Computed values

crystal  space group  case  theory  remark  result  observed
β-mercury sulfide  -  (110) face, film thickness 16.7 Å  PBEsol+D3(BJ)  -  IP 5.62 eV  HgS (phase not stated): ionisation energy 5.9 eV (photoelectric threshold)
ruthenium nitride (Ru2N)  R-3m  (11-20) face, film thickness 6.9 Å  r2SCAN  -  near-Fermi-level density of states (DOS, window half-width ≈ 0.2 eV) 1.004 states/eV per atom  -
cadmium aluminum tin oxide (Cd3Al2SnO8)  Cm  neutral O vacancy (V_O) (site 8 of 8), 28-atom supercell, referenced to the pure elements  PBEsol+D3(BJ)  doubtful: it includes the strain energy of another functional's geometry  defect formation enthalpy ΔHf 2.26 eV  -
Ba3SrTa2O9  P-3m1  neutral O vacancy (6-fold site), 30-atom cell, from the pure elements  SevenNet-0+D3(BJ) (machine-learned potential)  -  defect formation enthalpy ΔHf 5.99 eV  -